DFT results

* Ga DB (As_2O back-bonded) near Al2O3/In0.5Ga0.5As(001) with cation termination, 0.5 Å into the In0.5Ga0.5As from interface 2, the lower cation-terminated (001) face of In0.5Ga0.5As against Al2O3, total charge 0, reaction: among the atoms of Ga-H + H′2, a step that breaks In-H and H-H and forms Ga-H, In-O and H-H: HSE06 hybrid DFT (remark: one path at one site in one model; not checked against measurements) FS energy vs. lone neutral passivated center and H2(g) 0.25 eV